First-principles data

Task: estimate the r2SCAN+rVV10 result for lead-doped tetragonal ZrO2 (space group P42/nmc) with Pb on 6.25% of its cation sites and compensating vacancies on 3.12% of its O sites (stress-free, one quasi-random Zr30Pb2O62 cell).
Answer: mean Born effective charge of Pb 3.37 e, mean Born effective charge of Zr 5.45 e and mean Born effective charge of O -2.75 e